ωB97M-V//ωB97X-D3(BJ) gives the gas-phase dissociation HfF4(NH3) → HfF4 + NH3 (remark: not checked against measurements) a bond cleavage energy at 0 K of 1.03 eV. PBE0-D3(BJ)//ωB97X-D3(BJ) gives the gas-phase dissociation Htriaz → CH3CHNNNHCH(CH3)2 + CH3 (parent molecule: 1,3-diisopropyltriazene) (remark: not checked against measurements) a bond cleavage energy at 0 K of 2.83 eV. B2GP-PLYP-D3(BJ)//ωB97X-D3(BJ) predicts that the vapor-phase elimination of atomic O from MoOCl to give MoCl (remark: not checked against measurements) has a bond cleavage energy at 0 K of 6.40 eV. PBE0-D3(BJ)//ωB97X-D3(BJ) gives the gas-phase dissociation H3PO3 → HOPHO2 + H (parent molecule: phosphonic acid) (remark: not checked against measurements) a bond cleavage energy at 0 K of 4.65 eV. r²SCAN-D4//ωB97X-D3(BJ) gives the gas-phase dissociation Mo(CO)3(CNMe) → Mo(CO)3 + CNMe (CNMe: methyl isocyanide) (remark: not checked against measurements) a bond cleavage energy at 0 K of 1.90 eV. PBE0-D3(BJ)//ωB97X-D3(BJ) gives the gas-phase dissociation GeCl2(thf) → GeCl(thf) + Cl (thf: tetrahydrofuran) (remark: not checked against measurements) a bond cleavage energy at 0 K of 4.12 eV. CCSD(T)//ωB97X-D3(BJ) predicts that the vapor-phase elimination of atomic N from HCN to give CH (parent molecule: hydrogen cyanide) (remark: not checked against measurements) has a bond cleavage energy at 0 K of 9.51 eV. r²SCAN-D4//ωB97X-D3(BJ) gives the vapor-phase elimination of atomic H from SnH3I to give SnH2I (remark: not checked against measurements) a bond cleavage energy at 0 K of 2.95 eV. B2GP-PLYP-D3(BJ)//ωB97X-D3(BJ) gives the gas-phase dissociation GeH(NMe2) → Ge(NMe2) + H (remark: not checked against measurements) a bond cleavage energy at 0 K of 2.87 eV. B2GP-PLYP-D3(BJ)//ωB97X-D3(BJ) gives the gas-phase dissociation GaH2(NEt2) → GaH(NEt2) + H (remark: not checked against measurements) a bond cleavage energy at 0 K of 3.40 eV. PBE0-D3(BJ)//ωB97X-D3(BJ) predicts that the gas-phase dissociation MoO(OMe)2 → MoO(OMe) + OCH3 (remark: not checked against measurements; a ground state's spin is unsure) has a bond cleavage energy at 0 K of 3.57 eV. B2GP-PLYP-D3(BJ)//ωB97X-D3(BJ) gives the gas-phase dissociation SiH3(StBu) → SiH2(StBu) + H (remark: not checked against measurements) a bond cleavage energy at 0 K of 3.69 eV. PBE0-D3(BJ)//ωB97X-D3(BJ) predicts that the gas-phase dissociation NbCl4(SMe) → NbCl3(SMe) + Cl (remark: not checked against measurements) has a bond cleavage energy at 0 K of 2.91 eV. ωB97M-V//ωB97X-D3(BJ) predicts that the removal of NH2 from gaseous Sb(NH2)3 to leave Sb(NH2)2 (remark: not checked against measurements) has a bond cleavage energy at 0 K of 2.91 eV. PBE0-D3(BJ)//ωB97X-D3(BJ) gives the gas-phase dissociation PO(OMe) → P(OMe) + O (remark: not checked against measurements) a bond cleavage energy at 0 K of 6.87 eV. PBE0-D3(BJ)//ωB97X-D3(BJ) gives the removal of N2 from gaseous Ru(CO)3(N2) to leave Ru(CO)3 (remark: not checked against measurements) a bond cleavage energy at 0 K of 0.93 eV. CCSD(T)//ωB97X-D3(BJ) predicts that the gas-phase dissociation nHexNH2 → NH2CH2CH2CH2CH2 + C2H5 (parent molecule: hexylamine) (remark: not checked against measurements) has a bond cleavage energy at 0 K of 3.74 eV. ωB97M-V//ωB97X-D3(BJ) predicts that the gas-phase dissociation PH(NMe2) → PH + NMe2 (remark: not checked against measurements) has a bond cleavage energy at 0 K of 2.99 eV. B2GP-PLYP-D3(BJ)//ωB97X-D3(BJ) gives the gas-phase dissociation MoOCl(NEtMe) → MoOCl + NEtMe (remark: not checked against measurements; a ground state's spin is unsure) a bond cleavage energy at 0 K of 3.51 eV. PBE0-D3(BJ)//ωB97X-D3(BJ) predicts that the gas-phase dissociation Mo(iPr)Cl5 → Mo(iPr)Cl4 + Cl (remark: not checked against measurements) has a bond cleavage energy at 0 K of 1.48 eV. ωB97M-V//ωB97X-D3(BJ) predicts that the gas-phase dissociation InMe(NH3) → InMe + NH3 (remark: not checked against measurements) has a bond cleavage energy at 0 K of 0.32 eV. PBE0-D3(BJ)//ωB97X-D3(BJ) gives the gas-phase dissociation TaCl4(NHtBu) → TaCl4 + NHtBu (remark: not checked against measurements) a bond cleavage energy at 0 K of 3.40 eV. B2GP-PLYP-D3(BJ)//ωB97X-D3(BJ) predicts that the vapor-phase elimination of atomic F from NbF5 to give NbF4 (remark: not checked against measurements) has a bond cleavage energy at 0 K of 5.30 eV. r²SCAN-D4//ωB97X-D3(BJ) gives the gas-phase dissociation InBr3(PMe3) → InBr2(PMe3) + Br (remark: not checked against measurements) a bond cleavage energy at 0 K of 3.47 eV.